| Crystal | Symmetry | Functional | Formation enthalpy [eV per atom] | experiment |
|---|---|---|---|---|
| Co2Mn3O8 | R3m, rhombohedral | r²SCAN+U | -1.66 | - |
| Al2SbAs | P-4m2 | HSEsol | -0.40 | - |
| Sb2S3 | Cm | r²SCAN+rVV10 | -0.24 | Sb2S3 (amorphous, orange): formation enthalpy -147.3 kJ/mol (298 K) |
| Gd2Be2O4Te | C222, orthorhombic | DFT-PBE | -2.60 | - |